Calculations on CaIrO3F (Pca21) with DFT-r2SCAN yield a formation enthalpy of -2.09 eV atom⁻¹.
With PBEsol+DMFT at 600 K with a fixed double counting, paramagnetic, we obtain for CaFeAs2 (P21/m) (double counting: fixed, bands: pbesol, kelvin: 600) a DMFT gap in the paramagnetic phase of 0.0 eV, an effective mass enhancement from dynamical mean-field theory of 2.60, a coefficient of the T-linear electronic heat capacity per formula unit in DMFT of 14.2 mJ/(mol K²), a largest long-lived local moment along one axis in paramagnetic DMFT of 1.27 μ_B and a largest equal-time local moment ⟨m_z²⟩^(1/2) from dynamical mean-field theory (DMFT) of 2.18 μ_B.
Calculations on K3Na2Hf3Ti4Te14 (P-3m1) with DFT-r2SCAN (remark: the magnetic order is undecided) yield a net spin moment of 0.00 μ_B/atom.
With r2SCAN+U, we obtain for CaTiP2O6 (P-1) a calculated E_g (direct) of 0.69 eV.